DFT results

We ran r²SCAN+rVV10 on radium lead chloride (RaPb2Cl6) in Immm and found that its E_f is -1.93 eV per atom.
We ran r²SCAN on radium gallium hydride (RaGaH3) in R3m and found that its E_f is -0.24 eV per atom.
When LiRhSeS in P3m1 is calculated with GGA-PBE, the E_f is -0.77 eV per atom.
When Hg3Ge3Si5O17 in P1 is calculated with r²SCAN, the E_f is -2.20 eV per atom.
We ran r²SCAN+rVV10 on hexagonal LiCdBO3 and found that its E_f is -2.17 eV per atom.
When Y3AlBr3 in Pm-3m is calculated with r²SCAN+rVV10, the E_f is -1.36 eV per atom.
When NbSiSb in P4/nmm is calculated with vdW-DF-cx, the E_f is -0.48 eV per atom.
When WMnSb in F-43m is calculated with r²SCAN, the E_f is 0.26 eV per atom.
We ran r²SCAN on Heusler Pd2HfAl in Fm-3m and found that its E_f is -0.83 eV per atom.
We ran r²SCAN+rVV10 on cesium scandium indium telluride (CsSc2In3Te8) in C2/m and found that its E_f is -0.90 eV per atom.
When beta-NaN3 is calculated with r²SCAN, the E_f is -0.14 eV per atom. Measurements on it find a formation enthalpy of 21.71 kJ/mol (298 K).
We ran HSE on NbSbO4 in C2/c and found that its E_f is -2.14 eV per atom.
When potassium copper zirconium telluride (KCuZrTe3) in Cmcm is calculated with r²SCAN, the E_f is -0.96 eV per atom.
We ran r²SCAN on copper palladium selenide (Cu2Pd3Se4) in P2_1/c and found that its E_f is -0.29 eV per atom.
We ran r²SCAN+rVV10 on ordered In0.5Ga0.5Se in R3m and found that its E_f is -0.64 eV per atom.
When UO2(SO4) in I-43d is calculated with r²SCAN, the E_f is -2.31 eV per atom. Measurements on UO2(SO4) (β, P21/c) find a formation enthalpy of -1845.1 kJ/mol (298.15 K, solution calorimetry).
When TaAs2S2 in R3m is calculated with r²SCAN+D3, the E_f is -0.70 eV per atom.
We ran r²SCAN on MgGeN2 in I-42d and found that its E_f is -0.71 eV per atom.
We ran r²SCAN on NaNbO2(OH)2 in Pnc2 and found that its E_f is -2.04 eV per atom.
When YCCl in P2_1/c is calculated with r²SCAN+rVV10, the E_f is -1.50 eV per atom.
When Ag2HgSnSe4 in I-42m is calculated with r²SCAN+rVV10, the E_f is -0.26 eV per atom.
We ran r²SCAN+rVV10 on Cd3TeO6 in R-3 and found that its E_f is -1.37 eV per atom.
We ran r²SCAN+rVV10 on lithium thallium chloride (Li3TlCl2) in P-3m1 and found that its E_f is -1.40 eV per atom.
When LiBi3O4Br2 in Amm2 is calculated with r²SCAN, the E_f is -1.44 eV per atom.
When Y3BCF in P-3m1 is calculated with r²SCAN, the E_f is -1.32 eV per atom.
We ran r²SCAN+rVV10 on LiGeBr3 in P6_3 and found that its E_f is -1.00 eV per atom.
We ran r²SCAN on calcium cobalt ruthenium arsenide (CaCoRuAs2) in I-4m2 and found that its E_f is -0.63 eV per atom.
We ran r²SCAN on C15 SrRh2 and found that its E_f is -0.28 eV per atom.
We ran HSE on NaScTi2O6 in Pmn21 and found that its E_f is -3.12 eV per atom.
When BeVO2(PO4) in P1 is calculated with LDA, the E_f is -2.67 eV per atom.
When lithium strontium antimonide (LiSrSb) in Pnma is calculated with r²SCAN, the E_f is -1.14 eV per atom.
When RbReO2Cl4 in C2 (spin-restricted) is calculated with r²SCAN+rVV10, the E_f is -1.46 eV per atom.